Calculated properties

| Compound | Case | Functional | Remark | Intrinsic coercive field from the path's steepest slope (forward) [MV/cm] | Intrinsic coercive field from the path's steepest slope (backward) [MV/cm] |
|---|---|---|---|---|---|
| Ca-doped polar orthorhombic ZrO2 (Pca2₁) with Ca on 3.12% of cation sites and charge-compensating vacancies on 1.56% of O sites | (001) film at +1% biaxial strain, one quasi-random Zr31CaO63 cell, uniform polarization reversal with oxygen crossing the cation planes, through Pbcm | PBEsol | the same calculation in r2SCAN+rVV10 missed its lab check; real films switch at far lower fields | 15.1 | 15.0 |
| polar orthorhombic (Pca21) HfO2 with V on 6.25% of the cation sites and N on 3.12% of the anion sites | stress-free, one quasi-random Hf30V2O62N2 cell, uniform polarization reversal through the tetragonal structure | r²SCAN+rVV10 | this method missed its lab check; real films switch at far lower fields | 13.0 | 20.9 |
| Sc-substituted wurtzite AlN (45.8% cation-site substitution) | stress-free, one quasi-random Al26Sc22N48 cell, uniform polarization reversal through the layered hexagonal structure | PBEsol | the same calculation in r2SCAN+rVV10 missed its lab check; real films switch at far lower fields | 2.7 | 2.5 |
| orthorhombic Pca2₁ HfO2 | (111) film at +3% biaxial strain, uniform polarization reversal through the tetragonal structure | r²SCAN+rVV10 | this method missed its lab check; the tetragonal structure is no minimum here, so the path may pass by others; real films switch at far lower fields | 9.9 | 9.9 |
| Y-doped polar orthorhombic Hf0.5Zr0.5O2 (Pca2₁) with Y on 6.25% of cation sites and charge-compensating vacancies on 1.56% of O sites | (111) film at +1% biaxial strain, one quasi-random Hf15Zr15Y2O63 cell, uniform polarization reversal with oxygen crossing the cation planes, through Pbcm | r2SCAN | the same calculation in r2SCAN+rVV10 missed its lab check; real films switch at far lower fields | 18.6 | 17.6 |
| Sr-doped polar orthorhombic ZrO2 (Pca2₁) with Sr on 3.12% of cation sites and charge-compensating vacancies on 1.56% of O sites | (111) film at -1% biaxial strain, one quasi-random Zr31SrO63 cell, uniform polarization reversal through the tetragonal structure | PBEsol | the same calculation in r2SCAN+rVV10 missed its lab check; real films switch at far lower fields | 8.0 | 4.9 |
| Ti-substituted wurtzite GaN (cation-site fraction 12.5%) with compensating cation vacancies (cation-site fraction 4.17%) | stress-free, one quasi-random Ga40Ti6N48 cell, uniform polarization reversal through the layered hexagonal structure | PBEsol | the same calculation in r2SCAN+rVV10 missed its lab check; real films switch at far lower fields | 28.9 | 26.0 |
| wurtzite AlN with Zn on 8.33% of the cation sites and Si on 8.33% of the cation sites | (0001) film at -2% biaxial strain, one quasi-random Al40Zn4Si4N48 cell, uniform polarization reversal through the layered hexagonal structure | r²SCAN+rVV10 | this method missed its lab check; real films switch at far lower fields | 48.7 | 48.7 |
| Lu-substituted wurtzite Ga0.75Sc0.25N (12.5% cation-site substitution) | stress-free, one quasi-random Ga30Sc12Lu6N48 cell, uniform polarization reversal through the layered hexagonal structure | r²SCAN+rVV10 | this method missed its lab check; real films switch at far lower fields | 17.6 | 17.3 |
| Sc-substituted wurtzite GaN (16.7% cation-site substitution) | (0001) film at -1% biaxial strain, one quasi-random Ga40Sc8N48 cell, uniform polarization reversal through the layered hexagonal structure | r²SCAN+rVV10 | this method missed its lab check; real films switch at far lower fields | 39.8 | 40.2 |
| wurtzite GaN with Hf on 12.5% of the cation sites and compensating vacancies on 4.17% of the cation sites | stress-free, one quasi-random Ga40Hf6N48 cell, uniform polarization reversal through the layered hexagonal structure | r²SCAN+rVV10 | this method missed its lab check; real films switch at far lower fields | 27.0 | 27.4 |
| polar orthorhombic (Pca21) ZrO2 with Lu on 6.25% of the cation sites and Ta on 6.25% of the cation sites | stress-free, one quasi-random Zr28Lu2Ta2O64 cell, uniform polarization reversal with oxygen crossing the cation planes, through Pbcm | r2SCAN | the same calculation in r2SCAN+rVV10 missed its lab check; real films switch at far lower fields | 15.0 | 15.0 |
| polar orthorhombic (Pca21) HfO2 with Sr on 3.12% of the cation sites and compensating vacancies on 1.56% of the O sites | stress-free, one quasi-random Hf31SrO63 cell, uniform polarization reversal through the tetragonal structure | PBEsol | the same calculation in r2SCAN+rVV10 missed its lab check; real films switch at far lower fields | 15.0 | 11.4 |
| Sc-substituted wurtzite GaN (25% cation-site substitution) | (0001) film at -3% biaxial strain, one quasi-random Ga36Sc12N48 cell, uniform polarization reversal through the layered hexagonal structure | r²SCAN+rVV10 | this method missed its lab check; real films switch at far lower fields | 45.5 | 47.2 |
| polar orthorhombic (Pca21) HfO2 with Al on 12.5% of the cation sites and compensating vacancies on 3.12% of the O sites, with the dopants filling adjacent cation planes in turn, normal to the polar phase's b axis | stress-free, Hf28Al4O62 cell, uniform polarization reversal with oxygen crossing the cation planes, through Pbcm | LDA | the same calculation in r2SCAN+rVV10 missed its lab check; real films switch at far lower fields | 17.7 | 29.0 |
| wurtzite AlN with B on 16.7% of the cation sites | (0001) film at -2% biaxial strain, one quasi-random Al40B8N48 cell, uniform polarization reversal through the layered hexagonal structure | r²SCAN+rVV10 | this method missed its lab check; real films switch at far lower fields | 44.5 | 44.1 |